Calculated properties

1. Ti(CH3)Cp adsorbed on Si-terminated C54-TiSi2(111): rev-vdW-DF2 nearest surface Si distance from adsorbate Ti 2.65 Å, nearest-neighbor distance from adsorbate Ti to surface Ti 2.92 Å, nearest surface Ti distance from adsorbate C 2.59 Å, nearest surface Ti distance from adsorbate H 2.00 Å, largest Ti-C bond length inside the adsorbate 2.42 Å, r(C–C) within the adsorbate 1.42 Å